The reaction O-[C6H12BO2]* + MoO2Cl2 → O-MoOCl2(O[C6H12BO2])* at a full inhibitor layer of pinacolborane (bound by HBpin + H* → BC6H12O2* + H2; 2.8 per nm²) on a-SiO₂ slab with 4.1 surface OH per nm² (surface cell area 1.45 nm², p = 10 Pa) was studied in transition-state theory on HSE06-D3(BJ)//r2SCAN+rVV10 (remark: not checked against measurements; an unconfirmed saddle; one patch of a glass that a learned potential made; the product can fall back, so it assumes a further step that takes 1 s; the reference layer relaxed to a lower form; the slab has a lower form; with estimated vibrations), where its log10 of the net rate per site in s⁻¹, ignoring competing reactions (250 °C) equals -12.8, its log10 of the net rate per site in s⁻¹, ignoring competing reactions (400 °C) equals -12.9 and its log10 of the net rate per site in s⁻¹, ignoring competing reactions (550 °C) equals -13.0.
The etch step (*Si)3SiF + FNO(g) → (*Si)2SiF2 + *Si(NO) (FNO breaking the Si-Si back bond) on Si(111) capped by a monolayer of F, one on each topmost Si (lateral cell area of 1.15 nm²) was studied in RPBE//r2SCAN+rVV10 (remark: not checked against measurements; other bonds change too), where its reaction energy (from the separated reactants to the product) equals -1.41 eV.
A Zr atom occupying an In lattice site (Zr(In)) in rhombohedral indium gallium zinc oxide (R3m) was studied in r2SCAN with HSE06 band edges (remark: a further charge may be stable; this method missed its lab check), where its highest stable charge equals 1 e and its lowest stable charge equals 0.00 e.
Within transition-state theory on r2SCAN+rVV10, the reaction Ti-O + H2O → Ti-OH + H-O of one molecule with one Ti-O bond in amorphous TiO2 (at one 1.92 Å bond picked as typical, with the attacked Ti bonded to 6 O, and the leaving O to 3 Ti at angles of 97° and 155° to the bond) (remark: not checked against measurements; a learned potential made the glass; other bonds change too; may be several orders of magnitude too high; the search is unsure in glasses with a metal; rough, as the saddle's unstable mode wasn't resolved; the attacked bond doesn't fully break; a higher saddle may lie on the way; no tunnelling or back reaction) is found to have a log10 of the rate constant in s⁻¹ (once the molecule is beside the bond, 25 °C) of 3.3 and a log10 of the rate per bond in s⁻¹ (in equilibrium with the gas at 1 bar, 25 °C) of -11.8.
hexagonal ruthenium metal(101̄2) surface (P6₃/mmc) (unreconstructed stepped surface, (101̄1) terraces with closely spaced top two planes, PBEsol minimum-energy edge termination with 7-fold coordinated Ru as its least coordinated atom) was studied in RPBE on rescaled PBEsol geometries (remark: not checked against measurements), where its surface energy equals 2.8 J/m².
anatase TiO₂ co-doped with 1 Lu substituting for Ti and 1 interstitial H per 8 formula units (lowest in energy of the arrangements tried, cell shape and volume relaxed) was studied in HSE06 on r2SCAN+rVV10 geometries (remark: the same calculation in r2SCAN+rVV10 missed its lab check; these methods wrongly put other TiO2 phases below rutile), where its energy relative to the rutile phase equals -64.5 meV per formula unit.
an isolated system of one neutral beryllium atom and one neutral fluorine atom (most stable electronic state found, E = 0 for the dissociated atoms) was studied in scalar-relativistic CCSD(T) (remark: not checked against measurements), where its interaction energy (0.6 Å apart) equals 70.33 eV, its interaction energy (0.7 Å apart) equals 36.32 eV, its interaction energy (0.8 Å apart) equals 16.66 eV, its interaction energy (0.9 Å apart) equals 5.629 eV, its interaction energy (1 Å apart) equals -0.414 eV and its interaction energy (1.1 Å apart) equals -3.590 eV.
A N–F defect pair (Nᵢ–F(O)) in monoclinic hafnia (P2₁/c) (charge +1, spin 1/2, on the O site with 3 Hf at a mean 2.08 Å, about C1 symmetry, nucleus: N with 1 O at 1.39 Å and 4 Hf at 2.20 to 2.92 Å, part of the defect and with the most spin) was studied in HSE06 (remark: this charge is never the stable one), where its principal ¹⁴N hyperfine value (smallest in size) equals -11.5 MHz, its principal ¹⁴N hyperfine value (middle in size) equals -14.5 MHz, its principal ¹⁴N hyperfine value (largest in size) equals 104 MHz and its core-polarization part of the isotropic ¹⁴N hyperfine coupling equals -39.1 MHz.
H-doped SnO₂ (P42/mnm, 1.04% of O sites substituted, 5.7×10²⁰ cm⁻³) (periodic array of neutral dopants, at the undoped r2SCAN lattice, site symmetry mm2) was studied in r²SCAN (remark: not checked against measurements), where its mean nearest-neighbor distance of H equals 2.138 Å, its shortest nearest-neighbor distance of H equals 2.135 Å, its longest nearest-neighbor distance of H equals 2.139 Å, its displacement of H from the lattice site equals 0.00 Å and its mean nearest-neighbor distance of the replaced atom in the undoped host equals 2.064 Å.
the reaction Al(C2H5)2(EtCp)* → Al(C2H5)(EtCp)* + C2H5* on Al/Ir-terminated IrAl(110) was studied in r2SCAN+rVV10//rev-vdW-DF2 (remark: the same calculation in rev-vdW-DF2 missed its lab check), where its activation barrier from the adsorbed reactant equals 0.49 eV and its energy of the transition state relative to the gas-phase reactant equals -3.47 eV.
an adlayer of SiF on Co/Si-terminated CoSi(100) (1.17 nm² cell) was studied in RPBE//rev-vdW-DF2 (remark: not checked against measurements), where its mean formation energy per adsorbate (0.9 per nm², against HF(g), SiH4(g) and H2(g)) equals -1.03 eV, its mean formation energy per adsorbate (3.4 per nm², against HF(g), SiH4(g) and H2(g)) equals -1.37 eV, its mean formation energy per adsorbate (5.1 per nm², against HF(g), SiH4(g) and H2(g)) equals -1.35 eV, its mean formation energy per adsorbate (6.8 per nm², against HF(g), SiH4(g) and H2(g)) equals -1.34 eV, its mean formation energy per adsorbate (8.5 per nm², against HF(g), SiH4(g) and H2(g)) equals -1.29 eV and its mean formation energy per adsorbate (10.2 per nm², against HF(g), SiH4(g) and H2(g)) equals -1.23 eV.
An O atom occupying an As lattice site (O(As)) in gallium(III) arsenide (charge 0, spin 1/2, about C3v symmetry, nucleus: As with 4 Ga at 2.44 to 2.46 Å, 2.46 Å from the atom with the most spin, mean of 3 alike) was studied in HSE06 (remark: this charge is never the stable one; the isotropic part lacks core polarization; in a test radical the isotropic part was over 25% off the all-electron value), where its principal ⁷⁵As hyperfine value (smallest in size) equals 70.6 MHz, its principal ⁷⁵As hyperfine value (middle in size) equals 75.0 MHz and its principal ⁷⁵As hyperfine value (largest in size) equals 118 MHz.
Within B2GP-PLYP-D3(BJ)//ωB97X-D3(BJ), gaseous NbI2⁻ (quintet, anion of: niobium diiodide) is found to have an electronic energy of the triplet relative to the quintet of 0.38 eV.
Within r2SCAN-D4//ωB97X-D3(BJ), the gas-phase ion-pair formation e⁻ + BCl3(NMe3) → BCl3⁻ + NMe3⁺ + e⁻ (remark: not checked against measurements) is found to have a thermochemical threshold energy at 0 K of 8.03 eV.
gaseous SiH2(nBu)⁻ (singlet, anion of: butyldihydridosilicon) was studied in ωB97X-D3(BJ), where its Hirshfeld charge on the Si atom equals -0.34 e, its Hirshfeld charge on each lone H on the central Si equals -0.16 e and its Hirshfeld charge on the butyl ligand equals -0.33 e.
the rutile polymorph of TiO₂ ((100) film strained 25% of the way to the lattice of RhO2, space group Pnnm) was studied in HSE06 on r2SCAN+rVV10 geometries (remark: not checked against measurements), where its theoretical band gap equals 3.4 eV.
the gas-phase reaction SbH2(nPr) → SbH3 + propene was studied in r2SCAN-D4//PBE0-D3(BJ) (remark: not checked against measurements), where its reaction enthalpy at 298 K equals 92.4 kJ/mol.
oxygen vacancy in amorphous Ga–Zn–O (Ga:Zn = 1:2) was studied in DD-PBE0 (remark: a learned potential made the glass; may be too deep; leaves out levels buried in the valence band), where its standard deviation over sites of the filled Kohn-Sham defect level (charge 0) equals 0.37 eV.
Within HSE06 on r2SCAN geometries, an In atom (bonded to 6 O; 3.78 Å from the defect) at interstitial H (charge -1; as H on metal; nearest metals In at 2.0 Å, In at 2.0 Å, In at 2.8 Å, In at 2.9 Å and In at 3.0 Å) in amorphous In-Ga-Zn-O (In:Ga:Zn = 3:1:1) (remark: such values missed their lab check, which had only other elements; a learned potential made the glass; usually not the lowest form at this charge; includes a lasting rearrangement of the glass) is found to have a quadrupole coupling C_Q of ¹¹⁵In of 206 MHz.
Within B2GP-PLYP-D3(BJ)//ωB97X-D3(BJ), dissociative electron ionisation of isolated Mo(PF₃)₄ (products: Mo(PF₃)₃, PF₃⁺, 2 e⁻) (remark: not checked against measurements) is found to have a thermochemical threshold energy at 0 K of 12.88 eV.
Within PBE0-D3(BJ) on r2SCAN+rVV10 geometries, the reaction B-N + H2 → B-H + H-N of one molecule with one B-N bond in non-crystalline SiBCN with 8 atom % H (represented by Si₂₈B₂₄N₅₄C₈H₁₀) (at a 1.46 Å bond chosen as representative, where the B under attack is bound to 2 N and 1 C and the departing N to 2 B and 1 Si, that N having back bonds at 113° and 137° to the bond) (remark: not checked against measurements; the glass is a bond-switching model; this glass's gap and easiest reactions may be those of defects) is found to have an energy of the molecule beside the bond before it reacts (relative to the free gas and the empty glass) of -0.19 eV.
Within dielectric-dependent range-separated hybrid r2SCAN, vanadium on Hf's site beside a vacancy of S in free-standing monolayer 1T-HfS2 (remark: such values missed their lab check) is found to have a transition level above valence band (+2/+1) of 0.70 eV, a transition level below conduction band (+2/+1) of 2.35 eV, a transition level relative to the vacuum level (+2/+1) of -6.79 eV, a transition level above valence band (+1/0) of 1.64 eV, a transition level below conduction band (+1/0) of 1.41 eV and a transition level relative to the vacuum level (+1/0) of -5.85 eV.
Within r²SCAN, an interstitial O2 molecule in amorphous In-Ga-Zn oxide (In:Ga:Zn = 10:1:1) (charge -1, as a superoxide ion, with O bonded to In at 2.36 Å, In at 2.37 Å, and O bonded to Ga at 2.17 Å, In at 2.51 Å) (remark: a learned potential made the glass) is found to have a O-O bond length of 1.361 Å, a highest harmonic wavenumber of the defect's atoms, with the host held of 1029 cm-1 and a mean Bader charge of that O of -0.48 e.
gaseous SnCl3(NHtBu) (name: (tert-butylamido)trichlorotin) was studied in r2SCAN-D4//ωB97X-D3(BJ) (remark: not checked against measurements), where its vertical ionization energy equals 9.06 eV, its vertical electron affinity equals 0.61 eV, its adiabatic electron affinity equals 2.05 eV and its anion vertical detachment energy equals 3.27 eV.